the gas-phase reaction e + Nb(OH)3 → OH⁺ + Nb(OH)2 + 2e was studied in B2GP-PLYP-D3(BJ)//ωB97X-D3(BJ) (remark: not checked against measurements; a ground state's spin is unsure), where its thermochemical threshold Eth(0 K) equals 17.46 eV. the gas-phase dissociative ionization e⁻ + TaF5(thf) → TaF5 + THF⁺ + 2 e⁻ (thf: tetrahydrofuran) was studied in PBE0-D3(BJ)//ωB97X-D3(BJ) (remark: not checked against measurements), where its thermochemical threshold Eth(0 K) equals 10.26 eV. the dipolar dissociation (DD) channel e⁻ + ZrO2 → O⁻ + [ZrO]⁺ + e⁻ (gas phase) was studied in CCSD(T)//ωB97X-D3(BJ) (remark: not checked against measurements), where its thermochemical threshold Eth(0 K) equals 11.92 eV. the gas-phase dissociative ionization e⁻ + CH2=C=O → CH2C + O⁺ + 2 e⁻ (parent molecule: ketene) was studied in r2SCAN-D4//ωB97X-D3(BJ), where its thermochemical threshold Eth(0 K) equals 21.30 eV. the gas-phase dissociative ionization e⁻ + GeMe3(SiH3) → GeMe3 + SiH3⁺ + 2 e⁻ was studied in r2SCAN-D4//ωB97X-D3(BJ) (remark: not checked against measurements), where its thermochemical threshold Eth(0 K) equals 11.30 eV. Within B2GP-PLYP-D3(BJ)//ωB97X-D3(BJ), the gas-phase dissociative ionization e⁻ + BMe2F → BMe2 + F⁺ + 2 e⁻ (remark: not checked against measurements) is found to have a thermochemical threshold Eth(0 K) of 24.62 eV. Within ωB97M-V//ωB97X-D3(BJ), gas-phase dissociative attachment (e + CrO2Cl(NH2) → NH2 + CrO2Cl⁻) (remark: not checked against measurements; unsure, as CCSD(T) disagrees; the double hybrid and the other functionals disagree) is found to have a thermochemical threshold Eth(0 K) of -0.92 eV. Within ωB97M-V//ωB97X-D3(BJ), the gas-phase dissociative electron attachment e⁻ + PH2(iPr) → PH(iPr) + H⁻ (remark: not checked against measurements) is found to have a thermochemical threshold Eth(0 K) of 2.70 eV. Within PBE0-D3(BJ)//ωB97X-D3(BJ), the gas-phase dissociative ionization e⁻ + Ru(allyl)I(CO) → Ru(allyl)(CO)⁺ + I + 2 e⁻ (remark: not checked against measurements) is found to have a thermochemical threshold Eth(0 K) of 9.93 eV. Within B2GP-PLYP-D3(BJ)//ωB97X-D3(BJ), the dipolar dissociation (DD) channel e⁻ + TaF(OH) → F⁻ + [Ta(OH)]⁺ + e⁻ (gas phase) (remark: not checked against measurements; a ground state's spin is unsure) is found to have a thermochemical threshold Eth(0 K) of 10.18 eV. the SnFBr2 + Br⁺ + 2e⁻ channel in the electron ionization of gas-phase SnFBr3 was studied in PBE0-D3(BJ)//ωB97X-D3(BJ) (remark: not checked against measurements), where its thermochemical threshold Eth(0 K) equals 14.69 eV. Within PBE0-D3(BJ)//ωB97X-D3(BJ), electron attachment to an isolated Ir(CO)(PF3) molecule with dissociation into neutral Ir(CO) and the PF3⁻ anion (remark: not checked against measurements) is found to have a thermochemical threshold Eth(0 K) of 2.12 eV.